Calculated properties

r2SCAN meta-GGA gives CuGa12Al6 (space group R-3) a mean Bader charge on copper atoms of -0.24 e, a mean Bader charge on gallium atoms of -0.47 e and a mean Bader charge on aluminum atoms of 0.98 e.
r2SCAN meta-GGA predicts that LiRhH3 (space group Pm-3m) has a mean Bader charge on lithium atoms of 0.90 e, a mean Bader charge on rhodium atoms of -0.03 e and a mean Bader charge on hydrogen atoms of -0.29 e.
r2SCAN meta-GGA predicts that LaRh2B2N (space group I4/mmm) has a mean Bader charge on lanthanum atoms of 1.72 e, a mean Bader charge on rhodium atoms of -0.52 e, a mean Bader charge on boron atoms of 0.75 e and a mean Bader charge on nitrogen atoms of -2.18 e.
r2SCAN meta-GGA predicts that ZrNbO4 (space group P21/c) has a mean Bader charge on zirconium atoms of 2.69 e, a mean Bader charge on niobium atoms of 2.55 e and a mean Bader charge on oxygen atoms of -1.31 e.
r2SCAN meta-GGA predicts that lanthanum tantalate (LaTaO4) (space group Pbca) has a mean Bader charge on lanthanum atoms of 2.23 e, a mean Bader charge on tantalum atoms of 3.02 e and a mean Bader charge on oxygen atoms of -1.31 e.
r2SCAN meta-GGA predicts that Sc7C2Sb3 (space group Cmmm) has a mean Bader charge on scandium atoms of 1.48 e, a mean Bader charge on carbon atoms of -2.32 e and a mean Bader charge on antimony atoms of -1.89 e.
r2SCAN+rVV10 predicts that Li2BiNpTe4 (space group P2/m) has a mean Bader charge on lithium atoms of 0.90 e, a mean Bader charge on bismuth atoms of 0.87 e, a mean Bader charge on neptunium atoms of 1.66 e and a mean Bader charge on tellurium atoms of -1.08 e.
r2SCAN meta-GGA predicts that Cr4RuRh (space group F-43m) has a mean Bader charge on chromium atoms of 0.36 e, a mean Bader charge on ruthenium atoms of -0.65 e and a mean Bader charge on rhodium atoms of -0.79 e.
r2SCAN+rVV10 predicts that Nb2Te3Se (space group P-6m2) has a mean Bader charge on niobium atoms of 1.29 e, a mean Bader charge on tellurium atoms of -0.59 e and a mean Bader charge on selenium atoms of -0.81 e.
r2SCAN meta-GGA gives NbRhPt4 (space group Cmmm) a mean Bader charge on niobium atoms of 1.72 e, a mean Bader charge on rhodium atoms of -0.15 e and a mean Bader charge on platinum atoms of -0.39 e.
r2SCAN meta-GGA gives W2RhIr (space group Pmm2) a mean Bader charge on tungsten atoms of 0.81 e, a mean Bader charge on rhodium atoms of -0.64 e and a mean Bader charge on iridium atoms of -0.98 e.
r2SCAN meta-GGA predicts that Ti3Rh2Sn3 (space group P-62m) has a mean Bader charge on titanium atoms of 1.32 e, a mean Bader charge on rhodium atoms of -1.35 e and a mean Bader charge on tin atoms of -0.42 e.
r2SCAN meta-GGA gives La3OS3 (space group Pnma) a mean Bader charge on lanthanum atoms of 1.83 e, a mean Bader charge on oxygen atoms of -1.36 e and a mean Bader charge on sulfur atoms of -1.38 e.
r2SCAN meta-GGA gives TaNbZn4 (space group F-43m) a mean Bader charge on tantalum atoms of 0.61 e, a mean Bader charge on niobium atoms of 0.70 e and a mean Bader charge on zinc atoms of -0.33 e.
r2SCAN meta-GGA predicts that CrNi3P4 (space group Pm) has a mean Bader charge on chromium atoms of 0.94 e, a mean Bader charge on nickel atoms of 0.24 e and a mean Bader charge on phosphorus atoms of -0.41 e.
r2SCAN+rVV10 predicts that TlPaBr6 (space group R-3) has a mean Bader charge on thallium atoms of 0.74 e, a mean Bader charge on protactinium atoms of 2.43 e and a mean Bader charge on bromine atoms of -0.53 e.